Crystal  Space group  Theory  Result  measured
CsSiH3  R3m  r2SCAN  magnetization M 0.00 μB/atom  -
rock-salt BaO  Fm-3m  PBEsol  heat of formation -2.60 eV/atom  formation enthalpy -548.1 kJ/mol, or -2.84 eV/atom (cubic, 298 K)
KTe3  Pmmn  r2SCAN+rVV10  ρ_calc 4.79 g/cc; E_coh 2.55 eV/atom; D(E_F) 0.361 per eV per atom  -
Re2Y  Fd-3m  linear response in PBEsol  EPC constant λ 0.90  -